Simulation summary

Compound & Symmetry & Functional & Formation energy [eV/atom] \\
\hline
N$_{8}$Ti$_{15}$V & Imm2, No. 44 & DFT-r2SCAN & -1.4 \\
TbPdAs & Pnma & DFT-r2SCAN & -1.3 \\
NiRu$_{63}$ & Fmm2, No. 42 & DFT-r2SCAN & 0.0 \\
Se$_{5}$Ta & Cmcm, No. 63 & r2SCAN+rVV10 & -0.4 \\